According to r2SCAN on HSE06 geometries, Mg on In's site next to interstitial F in bixbyite In2O3 (Ia-3) (charge -1, spin 1/2, on the In site with 6 O at a mean 2.18 Å, about C1 symmetry, nucleus: In with 6 O at 2.15 to 2.28 Å and 1 F at 2.16 Å, 2.18 Å from the atom with the most spin) (remark: a lower, rearranged state exists; the isotropic part lacks core polarization) has a Fermi contact hyperfine parameter a of ¹¹⁵In of -84.0 MHz and a ¹¹⁵In dipolar hyperfine coupling T (A∥ = A_iso + 2T) of -1.65 MHz.
At the DD-PBE0 on HSE06 geometries level, Sn on In's site next to a vacancy of In in InGaZnO4 (P2/m) (Ga and Zn ordered in rows, charge -1, spin 1/2, on the In site with 6 O at a mean 2.19 Å and the In site with 6 O at a mean 2.19 Å, about C1 symmetry, nucleus: In with 6 O at 2.11 to 2.27 Å, 3.98 Å from the atom with the most spin) (remark: the isotropic part lacks core polarization) shows a Fermi contact hyperfine parameter a of ¹¹⁵In of -3.08 MHz and a ¹¹⁵In dipolar hyperfine coupling T (A∥ = A_iso + 2T) of 0.24 MHz.
According to r2SCAN on HSE06 geometries, the In_P defect in zincblende InP (charge +1, spin 3/2, about Td symmetry, nucleus: In with 3 P at 2.54 Å and 1 In at 2.84 Å, 2.84 Å from the atom with the most spin, mean of 4 alike) (remark: the isotropic part lacks core polarization; in a test radical the isotropic part was over 25% off the all-electron value) has a Fermi contact hyperfine parameter a of ¹¹⁵In of 103 MHz and a ¹¹⁵In dipolar hyperfine coupling T (A∥ = A_iso + 2T) of 33.8 MHz.